Simulation summary

parallel bilayer of BN midway between Ab Bc and Ab Ca stacking, under a vertical pressure of 4 GPa, sites lettered from the bottom, anions in capitals by rev-vdW-DF2 (remark: not checked against measurements; sensitive to the choice of valence shells) => energy (enthalpy) relative to Ab Bc stacking 8.98 meV per unit cell, interlayer spacing between the facing atomic planes 3.064 Å